DFT results

Formula & Symmetry & System & Functional & Remark & Result \\
\hline
Ta(CH$_3$O)$_5$(NH$_2$)(ads) → Ta(CH$_3$O)$_5$(ads) + NH$_2$(ads) on ε-TaN(10$\bar{1}$1) (N termination) & - & - & rev-vdW-DF2 & - & length of the breaking Ta-N bond in the transition state 2.78 Å; TS imaginary mode frequency with a frozen slab (absolute value) 87 cm-1; q$_{ads}$(TS), net Bader charge -1.09 e; zero-point energy correction to the forward activation energy -0.04 eV \\
β-ZrF$_4$(100) surface & - & ligand transfer F* + B(CH3)3 → CH3* + BF(CH3)2, which hands CH3 to a top Zr atom (originally bonded to 6 F), lateral cell area of 1.54 nm² & r2SCAN+rVV10 & - & C-Zr separation at the saddle point (bond formed in the reaction) 2.28 Å; B-F separation at the saddle point (bond formed in the reaction) 1.47 Å; interatomic B-C distance in the activated complex (bond cleaved by the reaction) 2.28 Å; interatomic F-Zr distance in the activated complex (bond cleaved by the reaction) 2.15 Å; ω$_{imag}$ at the TS, lower bound on its absolute value 174 cm-1 \\
CH$_3$C(CH$_3$)NH adsorbed on the (100) facet of NiAl with Al as the terminating layer & - & - & r2SCAN+rVV10//rev-vdW-DF2 & the same calculation in rev-vdW-DF2 missed its lab check & ΔE$_{ads}$ (negative for stable adsorption) -2.68 eV; formation energy w.r.t. CH$_4$(g) + NH$_3$(g) + H$_2$(g) 0.84 eV \\
amorphous In-Ga-O with In:Ga = 1:5 & - & O atom (bonded to 2 In and 2 Ga; 3.48 Å from the defect) at interstitial H (charge -1; as a hydroxyl; nearest metals Ga at 2.2 Å, Ga at 2.3 Å, Ga at 2.3 Å, Ga at 2.6 Å and Ga at 2.7 Å) & HSE06 on r2SCAN geometries & such values missed their lab check; a learned potential made the glass; metals trap two of the electrons, and in HSE06 such forms are almost never as stable as charge +1; includes a lasting rearrangement of the glass & C_Q (e²qQ/h) of ¹⁷O 1.31 MHz \\
zircon-type hafnium orthosilicate & - & cobalt replacing hafnium, charge +1, spin 3, about C1 symmetry, nucleus: O with 1 Si at 1.67 Å and 1 Hf at 2.15 Å, 2.86 Å from the atom with the most spin & hybrid DFT (HSE06) & a lower, rearranged state exists; the ground state is unsure & ¹⁷O A$_{iso}$ -8.05 MHz; uniaxial hyperfine constant b of the oxygen-17 nucleus (A∥ = a + 2b) -19.3 MHz; nuclear quadrupole coupling constant of ¹⁷O -12.4 MHz; EFG asymmetry (V$_{xx}$ − V$_{yy}$)/V$_{zz}$ 0.65; site spin magnetisation (Voronoi-cell integration) 0.734 electrons; l = 0 projected spin population in the atom's PAW sphere 0.011 electrons \\
OH-terminated α-cristobalite SiO$_2$(101) bearing 4.9 single Si–OH groups per square nanometer & - & surface O atom (bonded to H and Si, and to Al of the adsorbate; donating an H bond to O; 0.1 Å below the adsorbate-free surface's top heavy atom) beside the adsorbed product of the step O-AlMe2* + N2H4 → O-AlMe(NHNH2)* + CH4 (earlier: AlMe3 monomer binds at O-H and loses Me as CH4), adsorbed at an areal density of 0.61/nm² & r2SCAN+rVV10 & the product may have lower forms & d_O-H 0.98 Å; d_O-Si 1.74 Å; O–Al(ads) bond length 1.90 Å; H···acceptor distance of the hydrogen bond donated to O 1.92 Å \\
β-Ga2O3 & C2/m & Si on Ga's site next to interstitial O, charge +1, at a 4-fold site of Ga and a 3-fold site of O, Cs symmetry, local vibrational mode: the highest of 5, mainly a stretch of O-O & HSE06 at r2SCAN's lattice & its lab check passed, but had no case like this & harmonic vibrational frequency 1149 cm-1 \\
K_Cu in a-Cu$_{50}$Zr$_{50}$ & - & arithmetic mean over sites & DFT (r2SCAN) & a learned potential made the glass & Bader effective charge of K, positive for electron loss 0.48 e; QTAIM atomic volume of K 15.6 Å^3; local magnetic moment of K 0 μ_B; nearest-neighbor distance of K 2.80 Å \\
the first transition state in the aqueous cleavage of the Ga-O bond of Ga(OH)F(H2O)-OGa(OH)2(H2O) (a cluster model of Ga2O3) by HF2⁻ & - & 3 further explicit waters, etchant at 1 mol/L, a path on which the metal first binds the new group; at this point: Ga-F forms & ωB97M-V/SMD//B3LYP-D4 & - & Ga-F Wiberg bond order (forming bond) 0.09 \\
praseodymium-doped Hf$_{0.5}$Zr$_{0.5}$O$_2$ in the polar Pca2_1 phase, Pr on 6.25% of cation sites with compensating V_O on 1.56% of O sites & - & zero pressure, single Hf$_{15}$Zr$_{15}$Pr$_2$O$_{63}$ SQS realization, lowest switching path found with all atoms free to move independently, 32 f.u. & HSE06 on r2SCAN+rVV10 geometries & 4f levels left out & computed energy gap (at the transition state) 5.12 eV \\
amorphous In-Ga-O with In:Ga = 2:1 & - & O atom (bonded to 2 In and 1 Ga; 2.54 Å from the defect) at an O vacancy holding one H (charge +1; as H on metal; the missing O was bonded to 1 In and 2 Ga; nearest metals In at 1.6 Å, Ga at 1.9 Å, Ga at 3.2 Å, In at 3.2 Å and Ga at 3.3 Å) & HSE06 on r2SCAN geometries & such values missed their lab check; a learned potential made the glass; includes a lasting rearrangement of the glass & C_Q (e²qQ/h) of ¹⁷O 5.73 MHz \\
Li+Zr co-substituted rocksalt GaN (cation-site fractions: 12.5% Li, 25% Zr) & - & zero external stress, random alloy modelled by one Ga$_{30}$Zr$_{12}$Li$_6$N$_{48}$ SQS & DFT (LDA) & not checked against measurements & a 4.366 Å \\
4H-silicon carbide & P6$_3$mc, no. 186 & pair made of fluorine replacing carbon and scandium replacing silicon, 4H polytype, charge -1, spin 1/2, on the hexagonal site of Si and the quasi-cubic site of C, about Cs symmetry, nucleus: F with 1 Si at 1.61 Å and 1 Sc at 2.02 Å, part of the defect, 2.02 Å from the atom with the most spin & hybrid DFT (HSE06) & - & site spin magnetisation (Voronoi-cell integration) 0.052 electrons; l = 1 component of the spin population in the atom's PAW sphere 0.022 electrons \\
the reactant complex of the gas-phase ligand exchange Al(CH3)2Cl + SiH2I2 → Al(CH3)2I + SiH2ClI & - & singlet & r2SCAN-D4//ωB97X-D3(BJ) & not checked against measurements & relative enthalpy at 298 K (vs. separated reactants) -29.3 kJ/mol \\
Ge replacing Al in the Mo(110) / a-Al$_2$O$_3$ / Mo(110) stack with 6.2 O atoms per nm² in excess & - & z = 2.4 Å from the electrode's outer plane, interface 1, 5 O coordination, 8.9×10¹³ cm⁻² & DFT-PBEsol & one site in one model; includes a wider rearrangement of the stack; only its sign was checked against measurements & shift of the metal/oxide barrier for electrons (positive toward higher effective work function) -0.08 eV \\
amorphous Ga-Zn-O with Ga:Zn = 5:1 & - & Ga atom (bonded to 4 O; 3.09 Å from the defect) at an O vacancy (charge +2; the missing O was bonded to 3 Ga; nearest metals Ga at 2.2 Å, Ga at 2.4 Å, Ga at 2.5 Å, Ga at 2.5 Å and Ga at 2.8 Å) & DFT (r2SCAN) & not checked against measurements; a learned potential made the glass; includes a lasting rearrangement of the glass; without the cell's charged background, about 0.2 eV higher per unit of positive charge; with the core hole its sign may differ & initial-state Ga 1s binding energy relative to the average for gallium in the defect-free film 0.39 eV; initial-state ΔBE(Ga 1s) vs. the same atom without the defect 0.23 eV \\
Mo(110), with half a layer of O in threefold hollows (2×1) & - & Cl atom (bonded to Hf, and to Mo of the surface) of intact adsorbed HfCp2Cl2, coverage 0.89 per nm² & PBEsol ΔSCF on r2SCAN+rVV10 geometries & not checked against measurements & core-level Cl 2p3/2 binding-energy shift (relative to Cl bonded to Hf in gaseous HfCp2Cl2, after adding the adsorbate-free surface's work function) -0.29 eV \\
amorphous multicomponent oxide with In, Ga and Zn cations in a mole ratio of 3:2:1 & - & In atom (with a share of the trapped electrons; neighbours O at 2.15, 2.21 and 2.22 Å; nearest metal Ga at 2.69 Å; 3.52 Å from the defect) at interstitial H (charge -1; as a hydroxyl; nearest metals Ga at 2.6 Å, Ga at 2.6 Å, In at 2.6 Å, Ga at 2.6 Å and In at 2.7 Å) & LAK ΔSCF on r2SCAN geometries & not checked against measurements; a learned potential made the glass; it may ionize in a larger cell; metals trap two of the electrons, and in HSE06 such forms are almost never as stable as charge +1; without the cell's charged background, about 0.2 eV higher per unit of positive charge & In 3d core-level binding energy shift relative to the In average in the defect-free film -0.33 eV \\
the reaction SiF3CH3* → SiF2CH3* + F* on Pt(111) & - & - & RPBE//rev-vdW-DF2 & the reactant is unbound in this method, so this means little & reaction barrier measured from the adsorbed reactant 1.65 eV \\
ZnO (space group P6_3mc) doped with 5.9×10²⁰ cm⁻³ of Mo replacing 1.39% of the Zn atoms & - & neutral dopant in a 3m configuration, repeated periodically, cell clamped at the dopant-free r2SCAN lattice, SO coupling ignored & DFT (r2SCAN) & the same calculation in HSE06 missed its lab check & computed electron-induced band gap change in the pristine host (jellium model, equal carrier density) -0.025 eV; increase in the absorption threshold energy on adding the same number of electrons to the undoped host in jellium 1.335 eV; electron optical mass in the jellium-doped pure host at equal carrier density 0.469 m_0; Drude plasma frequency of the pristine host with the same electron concentration and a uniform compensating background 1.86 eV \\
amorphous Ga-Zn oxide (Ga:Zn = 1:5) & - & Zn atom (bonded to 4 O; 3.59 Å from the defect) at interstitial H (charge -1; as a hydroxyl; nearest metals Ga at 2.4 Å, Zn at 2.4 Å, Zn at 2.8 Å, Zn at 3.0 Å and Zn at 3.1 Å) & HSE06 on r2SCAN geometries & such values missed their lab check; a learned potential made the glass; metals trap two of the electrons, and in HSE06 such forms are almost never as stable as charge +1; includes a lasting rearrangement of the glass & ⁶⁷Zn NMR quadrupolar coupling parameter C_Q 21.8 MHz \\
clean Ge(001)-(2×1) apart from the reaction site & - & reaction BCl* → B* + Cl* (decomposition of an adsorbed fragment; the group's Cl moves to a surface Ge atom that is bonded to its site) bridging neighbouring atoms of two dimers in one row (Ge and Ge), 2.56 nm² slab cell & r2SCAN+rVV10 & not checked against measurements; the reference surface relaxed to a lower form; the surface rearranged as it relaxed & reaction energy ΔE 0.56 eV \\
oxygen vacancy near the a-HfO$_2$/a-Al$_2$O$_3$ interface & - & 0.1 Å deep in a-Al$_2$O$_3$, measured from interface 1 & hybrid DFT (HSE06) & one site in one model; a metastable level; the glass itself may hold the carrier; this method missed its lab check & E(0/-1) − E$_V$, with E$_V$ of amorphous HfO$_2$ 4.88 eV \\
the reaction HCOOH* → HCO* + OH* on Ru(10-15) precovered with 2.4 Me-amd per nm² & - & 1.69 nm² cell, Me-amd: N,N'-dimethylacetamidinate & harmonic transition-state theory on RPBE//rev-vdW-DF2 & the reactant is unbound in this method, so this means little & log10 of the forward rate coefficient in s⁻¹ at 200 °C 4.7; log10 of the forward rate coefficient in s⁻¹ at 300 °C 6.0; log10 of the forward rate coefficient in s⁻¹ at 400 °C 6.9 \\